SOGGA run on Cu5Pt5InPb (space group No. 47), 1:1 superlattice (remark: doubtful: it includes the strain energy of another functional's geometry) finished: ΔH_f = -0.2 eV per atom
LDA run on MgIr2CoC (space group P4/mmm) (remark: doubtful) finished: max. atomic spin moment m_s = 0.000 μ_B
r2SCAN run on Y2C3N6 (space group No. 12) (remark: doubtful) finished: reciprocal of the direction-averaged inverse hole effective mass = 1.570 m_e
MACE-MPA-0 (machine-learned potential) run on Mo2FeCoIr4 (space group No. 47), 2:2 superlattice finished: ΔH_f = -0.2 eV per atom
LDA run on cobalt disilicide (space group No. 140) finished: average DOS within approximately ±0.4 eV of the Fermi level = 0.358 states/eV per atom
PBEsol+DMFT run on FeRhPt (space group No. 107) (remark: not the ground state) finished: max. long-lived d moment (PM state) = 2.242 μ_B, largest instantaneous d-shell magnetic moment = 2.635 μ_B
HSE06 run on MgIrRuCoC (space group Pmm2), 2 + 2 superlattice finished: average DOS within approximately ±0.4 eV of the Fermi level = 0.315 states/eV per atom
MACE-MPA-0 (machine-learned potential) run on CoZnSn (space group No. 38) finished: G_VRH = 52.56 GPa, E_Hill = 134.9 GPa, Poisson's ratio (Hill) = 0.283, longitudinal acoustic velocity (polycrystalline average) = 4.696 km s⁻¹, S-wave velocity of the polycrystalline material = 2.582 km s⁻¹, Debye temperature Θ_D from the average sound velocity = 332.8 K
PET-OMat-S (machine-learned potential) run on MgZnSi (space group No. 131), 1:1 superlattice finished: G_VRH = 32.07 GPa, E_Hill = 80.72 GPa, Poisson's ratio (Hill) = 0.259, longitudinal acoustic velocity (polycrystalline average) = 5.424 km s⁻¹, S-wave velocity of the polycrystalline material = 3.095 km s⁻¹, Debye temperature Θ_D from the average sound velocity = 380.6 K
r²SCAN+D3(BJ) run on WSTe, freestanding sheet, parallel-stacked bilayer, S on top of Te finished: lattice parameter a = 3.346 Å, avg. NN distance r_NN = 2.522 Å, thickness d from the bottommost to the topmost atom = 10.61 Å, interlayer separation d (center to center) = 7.241 Å
MACE-MPA-0 (machine-learned potential) run on CoIrPt2Cu2 (space group No. 12), 1:1 superlattice finished: Debye temperature Θ_D from the average sound velocity = 328.9 K
r2SCAN run on tin antimonide (space group No. 53), 2:2 superlattice finished: average DOS within approximately ±0.4 eV of the Fermi level = 0.452 states/eV per atom
r2SCAN run on Pd3CuIn (space group No. 15) finished: lattice parameter a = 4.648 Å, lattice parameter b = 14.48 Å, unit-cell parameter c = 4.653 Å, theoretical density = 10.87 g/cm^3, avg. NN distance r_NN = 2.692 Å, conventional unit cell angle β = 103.8 degrees
r²SCAN+D3(BJ) run on HfMoTa2O8 (space group No. 10), 1:1 superlattice finished: theoretical density = 8.313 g/cm^3, avg. NN distance r_NN = 2.027 Å, lattice parameter a = 4.732 Å, lattice parameter b = 3.104 Å, unit-cell parameter c = 10.40 Å, conventional unit cell angle β = 90.77 degrees
r2SCAN run on Cu2AlInBr8 (space group No. 5), 1:1 superlattice finished: ΔH_f = -1.0 eV per atom
WC run on Ti2Fe2Ir2AlGa (space group No. 115), 2:2 superlattice (remark: doubtful: it includes the strain energy of another functional's geometry) finished: ΔH_f = -0.7 eV per atom
r²SCAN+D3(BJ) run on HfTiBr3Cl3 (space group No. 162), 2:2 superlattice (remark: doubtful: the k-mesh, or the interpolation on it, may be too coarse) finished: magnetization M = 0.1 μB per atom
mBJ run on tin(IV) selenide (space group No. 122) finished: electron effective mass = 0.44 m_e; vs measured: SnSe2 (P-3m1): electron mass = 0.4 m_e (single crystal, effective mass, n-type, uncertainty 0.2)
PBEsol run on CVMo (space group No. 164), 2:2 superlattice finished: ΔH_f = -0.3 eV per atom
r2SCAN run on Ag2In2SeSTe2 (space group No. 160), 2:2 superlattice finished: calculated VBM–CBM gap = 0.0 eV
r2SCAN run on YScAu2Cd2 (space group No. 123), 3:3 superlattice finished: calculated VBM–CBM gap = 0.0 eV
MACE-MPA-0 (machine-learned potential) run on aluminium monoselenide (space group No. 225) finished: longitudinal acoustic velocity (polycrystalline average) = 4.524 km s⁻¹, S-wave velocity of the polycrystalline material = 2.460 km s⁻¹, Debye temperature Θ_D from the average sound velocity = 299.5 K
LDA (VWN) run on CoNi (space group No. 129), 2:2 superlattice finished: calculated VBM–CBM gap = 0.0 eV
HSE06 run on TaMn2B (space group No. 63) finished: average volume per atom = 11 Å³/atom
r2SCAN run on Pd2NiPtSi2 (space group No. 25), 3:3 superlattice finished: average volume per atom = 14 Å³/atom
r2SCAN run on Ta2AsP (space group No. 25), 4:4 superlattice finished: theoretical density = 11.71 g/cm^3, avg. NN distance r_NN = 2.562 Å, lattice parameter a = 3.379 Å, lattice parameter b = 3.379 Å, unit-cell parameter c = 23.23 Å, average distance d_avg from P to the 6 nearest atoms = 2.551 Å
HSE06 run on Ta3Ag (space group No. 123) finished: calculated VBM–CBM gap = 0.0 eV
r2SCAN run on EuLiTeH (space group No. 129) finished: G_VRH = 25.78 GPa, E_Hill = 62.40 GPa, c11 = 83.47 GPa, c12 = 13.48 GPa, c13 = 24.86 GPa, c33 = 41.47 GPa
HSE06 run on PtPdFe3 (space group I4mm) (remark: doubtful: it includes the strain energy of another functional's geometry) finished: ΔH_f = -0.2 eV per atom
rev-vdW-DF2 run on Sn2Zn2TeSSe2 (space group P3m1), 1 + 1 superlattice finished: ΔH_f = -0.4 eV per atom
HISS run on Sr3Pb3Sn2O2 (space group No. 166), 1:1 superlattice finished: calculated VBM–CBM gap = 0.0 eV
SCAN run on NaCuMnTe2 (space group P3m1) finished: calculated VBM–CBM gap = 0.8 eV